{"formula": "the reaction MoH2Cp2* → MoH2(cyclo[CCHCHCHCH])(Cp)* + H* on Mo(110)", "xc": "RPBE//rev-vdW-DF2", "remark": "this method puts whole depositions too far uphill; an adsorbate's ring lies on the surface, and has nearly left its metal", "ΔE_rxn (species adsorbed separately) [eV]": -0.92}